Q: What does WC give for ZnMnAsO (P4/nmm) (spins up-up-down-down)?
A: The largest atomic spin magnetic moment is 3.564 Bohr magnetons and the energy relative to the ferromagnetically initialized state is -2.846 meV per Mn atom.

Task: estimate the PET-OMAD-S (machine-learned potential) result for In₅GaN₂As₄ (Cm) (-3% biaxial strain in the (010) plane).
Answer: volume per atom 21.9 Å³/atom

Task: estimate the r²SCAN result for La2CuIrAs2O2 (P-4m2) (-4.5% biaxial strain in the (001) plane, other dimensions held).
Answer: N(E) within ~0.2 eV of EF 0.439 states/eV per atom, E(ε) − E(0) 61.19 meV atom⁻¹ and mean in-plane stress σ∥ (positive = tensile) -12.91 GPa

Q: What does DSH give for K2NiF4-type Ca₂SiO₄?
A: The theoretical E_gap is 7.81 eV.

Q: What does HSEsol give for ordered CdS₀.₅Se₀.₅ (P4/mmm)?
A: The theoretical minimum direct band gap is 1.354 eV.

Task: estimate the HSE06 result for the Hf-Pd-Au compound Hf₂Pd₃Au₄ (C2/m) (+0.8% uniaxial strain along [010]).
Answer: theoretical E_gap 0.00 eV

Task: estimate the HSE06 result for Pb₂Pd₃O₅ (lead palladium oxide) (Cmmm) (at 15 GPa).
Answer: theoretical E_gap 0.00 eV

Task: estimate the r²SCAN result for Pd₂B (palladium boride) (Pnnm).
Answer: longest B bond length in the first coordination shell 2.137 Å